compound & space group & method & energy of mixing from HgTe and HgSe in the F-43m structure [meV/atom] \\
\hline
ordered HgTe0.5Se0.5 & No. 115 & r2SCAN+D3(BJ)-ATM & 11.34 \\